Calculated properties

Within r2SCAN+U, K₂Cr(CO₃)(PO₄) (P2₁/m, No. 11) is found to have a principal EFG component V_zz at the K site of 1.56 ×10²¹ V/m², an asymmetry parameter of the electric field gradient at K of 0.58, a K quadrupolar coupling constant C_Q (absolute value) of 2.27 MHz, a highest K NQR frequency of 1.20 MHz, a principal EFG component V_zz at the Cr site of 2.62 ×10²¹ V/m² and an asymmetry parameter of the electric field gradient at Cr of 0.39.